Calculated properties

crystal; symmetry; method; remark; enthalpy of formation [eV/atom]
SnPb₃Se₂Te₂; Fmm2; PET-OMat-S (machine-learned potential); -; -0.44
Rb₂Sc₂F₄BrCl₃; I4mm; PBEsol; -; -2.91
InSi₂; R3̄m; HSE06; -; 0.28
Al₅N₂Sb₃; Imm2; r²SCAN+D4; doubtful: it includes the strain energy of another functional's geometry; -0.42